Computed values

Formula, Case, Theory, Work function at a coverage of 1.0 per nm² [eV], Average QTAIM (Bader) charge per adsorbate at 1.0 nm⁻² [e], Work function at a coverage of 3.0 per nm² [eV], Average QTAIM (Bader) charge per adsorbate at 3.0 nm⁻² [e], Work function at a coverage of 4.0 per nm² [eV], Average QTAIM (Bader) charge per adsorbate at 4.0 nm⁻² [e]
adlayer of AlCl on the Al termination of NiAl(100), in-plane cell area 1.0 nm², rev-vdW-DF2, 5.10, -0.09, 5.02, -0.35, 5.34, -0.31